Simulation summary

cubic Mg3Si6As8 (P4_332) / r²SCAN / Si 3p electron count per atom (filled states): 2.5 / As 4s electron count per atom (filled states): 1.7 / band center ε_4s − E_VBM of occupied As states: -10.12 eV / As 4p electron count per atom (filled states): 4.0 / band center ε_4p − E_VBM of occupied As states: -2.24 eV
orthorhombic ZrIrGe (Pnma) / r²SCAN / Zr 4d electron count per atom (filled states): 3.1 / band center ε_4d − EF of occupied Zr states: -2.66 eV / Ir 5d electron count per atom (filled states): 8.0 / band center ε_5d − EF of occupied Ir states: -3.33 eV / Ge 4s electron count per atom (filled states): 1.3 / band center ε_4s − EF of occupied Ge states: -9.95 eV
orthorhombic Sc11Pd4Zn9 (Cmmm) / r²SCAN / Sc 3d electron count per atom (filled states): 2.0 / band center ε_3d − EF of occupied Sc states: -1.80 eV / Pd 4d electron count per atom (filled states): 9.3 / band center ε_4d − EF of occupied Pd states: -3.83 eV / Zn 3d electron count per atom (filled states): 9.9 / band center ε_3d − EF of occupied Zn states: -7.23 eV
monoclinic K6Ti2OS6 (P2_1/c) / r2SCAN+rVV10 / K 3p electron count per atom (filled states): 6.0 / band center ε_3p − E_VBM of occupied K states: -12.75 eV / Ti 3d electron count per atom (filled states): 2.5 / band center ε_3d − E_VBM of occupied Ti states: -1.99 eV / O 2p electron count per atom (filled states): 4.9 / band center ε_2p − E_VBM of occupied O states: -3.66 eV
monoclinic Au7In2SnSb2 (C2/m) / r²SCAN / Au 5d electron count per atom (filled states): 9.7 / band center ε_5d − EF of occupied Au states: -4.75 eV / In 5s electron count per atom (filled states): 1.5 / band center ε_5s − EF of occupied In states: -5.45 eV / In 5p electron count per atom (filled states): 1.9 / band center ε_5p − EF of occupied In states: -3.38 eV
orthorhombic MnRhGe (Ima2) / r²SCAN / Ge 4p electron count per atom (filled states): 3.1 / band center ε_4p − EF of occupied Ge states: -4.17 eV
hexagonal FrMgBr3 (P6_3/mmc) / r2SCAN+rVV10 / Br 4p electron count per atom (filled states): 5.7 / band center ε_4p − E_VBM of occupied Br states: -1.29 eV
tetragonal La2Ni3IrSb4 (P-4m2) / r²SCAN / Ir 5d electron count per atom (filled states): 8.2 / band center ε_5d − EF of occupied Ir states: -2.74 eV / Sb 5s electron count per atom (filled states): 1.6 / band center ε_5s − EF of occupied Sb states: -10.15 eV / Sb 5p electron count per atom (filled states): 3.5 / band center ε_5p − EF of occupied Sb states: -3.94 eV
orthorhombic Zr3NiPt2Zn2Al (Amm2) / r²SCAN / Zn 3d electron count per atom (filled states): 9.9 / band center ε_3d − EF of occupied Zn states: -7.22 eV / Al 3p electron count per atom (filled states): 2.6 / band center ε_3p − EF of occupied Al states: -3.13 eV
tetragonal SrPd2F11 (I4/mcm) / r²SCAN / Pd 4d electron count per atom (filled states): 7.4 / band center ε_4d − EF of occupied Pd states: -3.87 eV / F 2p electron count per atom (filled states): 5.5 / band center ε_2p − EF of occupied F states: -2.46 eV
monoclinic Ce2PtP2O (C2/m) / r²SCAN / P 3p electron count per atom (filled states): 3.6 / band center ε_3p − EF of occupied P states: -3.44 eV / O 2p electron count per atom (filled states): 4.7 / band center ε_2p − EF of occupied O states: -4.57 eV
orthorhombic Ba3Pd2Ag3 (Cmcm) / r²SCAN / Ba 5p electron count per atom (filled states): 6.0 / band center ε_5p − EF of occupied Ba states: -13.97 eV / Pd 4d electron count per atom (filled states): 9.7 / band center ε_4d − EF of occupied Pd states: -2.29 eV / Ag 4d electron count per atom (filled states): 9.9 / band center ε_4d − EF of occupied Ag states: -4.81 eV